Simulation summary

crystal, symmetry, system, functional, remark, result
YNiSi3, Cmmm, "(100) slab, 3.9 Å film", PBEsol, -, mean nearest-neighbour distance 2.398 Å; film thickness t from the outermost nuclear positions 2.170 Å; minimum atomic pair distance r_min 2.236 Å
TiVCo2Si2, Pmn21, "(100) slab, 7.2 Å film", PBE, -, mean nearest-neighbour distance 2.310 Å; film thickness t from the outermost nuclear positions 5.870 Å; minimum atomic pair distance r_min 2.244 Å
Zr3CN2, Immm, "(001) slab, 9.9 Å film", PBE, -, mean nearest-neighbour distance 2.238 Å; film thickness t from the outermost nuclear positions 7.992 Å; minimum atomic pair distance r_min 2.186 Å
TiW, P21/m, "(100) slab, 8.2 Å film", PBE, -, mean nearest-neighbour distance 2.644 Å; film thickness t from the outermost nuclear positions 7.254 Å; minimum atomic pair distance r_min 2.588 Å
GePb2, I-4m2, "(100) slab, 4.7 Å film", PBE, -, mean nearest-neighbour distance 2.972 Å; film thickness t from the outermost nuclear positions 3.144 Å; minimum atomic pair distance r_min 2.919 Å
monoclinic CoGe, C2/m, "(100) surface, 5.7 Å film", PBEsol, -, mean nearest-neighbour distance 2.334 Å; film thickness t from the outermost nuclear positions 4.335 Å; minimum atomic pair distance r_min 2.278 Å
Fe2Co5, -, "(100) film, about 8 Å thick ({310} on the underlying cubic axes), with Ti for the outermost Fe", PBE, doubtful, mean nearest-neighbour distance 2.398 Å; vertical height h between the lowest and highest atoms 6.960 Å; shortest interatomic distance between a substituted site and the remainder of the film 2.474 Å
SrRu2As2, I4/mmm, "(100) surface, 4.2 Å film", PBEsol, -, mean nearest-neighbour distance 2.523 Å; film thickness t from the outermost nuclear positions 2.805 Å; minimum atomic pair distance r_min 2.355 Å
LiAg3, I4/mmm, "(100) slab, 8.0 Å film", PBEsol, -, mean nearest-neighbour distance 2.753 Å; film thickness t from the outermost nuclear positions 6.043 Å; minimum atomic pair distance r_min 2.716 Å
TaSn2S3Se3, Cm, "2D sheet, 1 layer", PBE+D3(BJ), -, mean nearest-neighbour distance 2.570 Å; vertical height h between the lowest and highest atoms 3.336 Å; unit cell dimension a 3.612 Å; unit-cell parameter b 19.84 Å
NiCu6, -, "(001) thin film, about 8 Å thick ({311} on the underlying cubic axes), with Ag for the outermost Cu", PBEsol, -, mean nearest-neighbour distance 2.494 Å; vertical height h between the lowest and highest atoms 6.900 Å; shortest interatomic distance between a substituted site and the remainder of the film 2.595 Å
Ce2NAs, -, "(11-20) film, about 8 Å thick (on the ordered crystal's own axes), with La for the outermost Ce", PBEsol, -, mean nearest-neighbour distance 2.462 Å; vertical height h between the lowest and highest atoms 6.480 Å; shortest interatomic distance between a substituted site and the remainder of the film 2.389 Å
Cd5SeTe4, R3m, "(010) surface, 4.5 Å film", PBEsol, -, mean nearest-neighbour distance 2.683 Å; film thickness t from the outermost nuclear positions 2.888 Å; minimum atomic pair distance r_min 2.561 Å
TiSiO4, Cmmm, "(010) surface, 9.5 Å film", PBE, -, mean nearest-neighbour distance 1.841 Å; film thickness t from the outermost nuclear positions 8.731 Å; minimum atomic pair distance r_min 1.728 Å
Nb2CN, P3m1, "(11-20) surface, 4.9 Å film", PBE, -, mean nearest-neighbour distance 2.006 Å; film thickness t from the outermost nuclear positions 3.481 Å; minimum atomic pair distance r_min 1.993 Å
CrP, P63/mmc, "(11-20) slab, 9.1 Å film", LDA, doubtful, mean nearest-neighbour distance 2.215 Å; film thickness t from the outermost nuclear positions 7.745 Å; minimum atomic pair distance r_min 2.139 Å
InAl2SbAs2, Imm2, "(100) slab, 4.2 Å film", r²SCAN, -, mean nearest-neighbour distance 2.462 Å; film thickness t from the outermost nuclear positions 3.199 Å; minimum atomic pair distance r_min 2.378 Å
Y2ScAlN4, R-3m, "(11-20) slab, 6.6 Å film", PBE, -, mean nearest-neighbour distance 2.042 Å; film thickness t from the outermost nuclear positions 5.282 Å; minimum atomic pair distance r_min 1.837 Å
IrCo2, Immm, "(100) surface, 3.9 Å film", PBEsol, doubtful, mean nearest-neighbour distance 2.357 Å; film thickness t from the outermost nuclear positions 2.446 Å; minimum atomic pair distance r_min 2.260 Å
Mg3Cd, Pm-3m, "(111) slab, 7.6 Å film", PBEsol, -, mean nearest-neighbour distance 3.103 Å; film thickness t from the outermost nuclear positions 5.285 Å; minimum atomic pair distance r_min 3.092 Å
Nb2C, Pnma, "(100) slab, 5.4 Å film", PBEsol, -, mean nearest-neighbour distance 2.106 Å; film thickness t from the outermost nuclear positions 4.007 Å; minimum atomic pair distance r_min 2.080 Å
BaTe3, P-421m, "(100) surface, 4.0 Å film", PBEsol, -, mean nearest-neighbour distance 3.132 Å; film thickness t from the outermost nuclear positions 2.821 Å; minimum atomic pair distance r_min 3.031 Å
ScZnInO4, R3m, "(11-20) slab, 3.4 Å film", PBEsol, -, mean nearest-neighbour distance 1.960 Å; film thickness t from the outermost nuclear positions 2.580 Å; minimum atomic pair distance r_min 1.891 Å
ScBSe3, I-4m2, "(100) slab, 7.2 Å film", PBEsol, -, mean nearest-neighbour distance 2.204 Å; film thickness t from the outermost nuclear positions 8.865 Å; minimum atomic pair distance r_min 2.032 Å
FeCoPt, Imm2, "(100) surface, 3.9 Å film", PBEsol, -, mean nearest-neighbour distance 2.404 Å; film thickness t from the outermost nuclear positions 2.650 Å; minimum atomic pair distance r_min 2.244 Å
CoVP2, P63/mmc, "(11-20) surface, 6.6 Å film", PBE, -, mean nearest-neighbour distance 2.213 Å; film thickness t from the outermost nuclear positions 5.535 Å; minimum atomic pair distance r_min 2.130 Å
cubic Ag2O, Pn-3m, "(111) slab, 11.1 Å film", r²SCAN, -, mean nearest-neighbour distance 2.060 Å; film thickness t from the outermost nuclear positions 9.560 Å; minimum atomic pair distance r_min 2.028 Å
CaGa2P2, P63/mmc, "(11-20) slab, 7.7 Å film", PBE, -, mean nearest-neighbour distance 2.433 Å; film thickness t from the outermost nuclear positions 5.976 Å; minimum atomic pair distance r_min 2.285 Å
TiNbCN, R3m, "(11-20) slab, 7.7 Å film", PBEsol, -, mean nearest-neighbour distance 2.061 Å; film thickness t from the outermost nuclear positions 6.175 Å; minimum atomic pair distance r_min 1.972 Å
Ga3B2As4Sb, R3m, "(11-20) surface, 5.8 Å film", PBE, -, mean nearest-neighbour distance 2.247 Å; film thickness t from the outermost nuclear positions 5.056 Å; minimum atomic pair distance r_min 1.699 Å
CuCrAsBr, R3m, "(11-20) surface, 3.7 Å film", PBE, -, mean nearest-neighbour distance 2.428 Å; film thickness t from the outermost nuclear positions 2.441 Å; minimum atomic pair distance r_min 2.389 Å
NiZnSn2, P-3m1, "(10-10) slab, 10.8 Å film", PBEsol, -, mean nearest-neighbour distance 2.526 Å; film thickness t from the outermost nuclear positions 9.283 Å; minimum atomic pair distance r_min 2.487 Å